formula, system, theory, remark, nuclear quadrupole coupling constant C_Q of ¹⁷O [MHz], asymmetry ηQ of the quadrupole coupling tensor
low-density a-InGaZnO₄ model with ρ = 4.75 g·cm⁻³, "O atom (bonded to 1 Ga and 2 Zn; 2.79 Å from the defect) at interstitial H (charge -1; as H on metal; nearest metals Ga at 1.6 Å, Zn at 2.4 Å, Ga at 3.3 Å, Zn at 3.4 Å and Zn at 3.5 Å)", r²SCAN, such values missed their lab check; a learned potential made the glass; usually not the lowest form at this charge, 4.05, 0.62
amorphous In-Ga-Zn oxide (In:Ga:Zn = 1:1:2), "O atom (bonded to 1 In and 3 Zn; 3.31 Å from the defect) at an O vacancy holding one H (charge -1; as H on metal; the missing O was bonded to 1 In, 1 Ga and 2 Zn; nearest metals Zn at 2.1 Å, In at 2.3 Å, Zn at 2.3 Å, Ga at 2.5 Å and Ga at 3.4 Å)", r²SCAN, "such values missed their lab check; a learned potential made the glass; metals trap two of the electrons, and in HSE06 such forms are almost never as stable as charge +1; includes a lasting rearrangement of the glass", 3.24, 0.53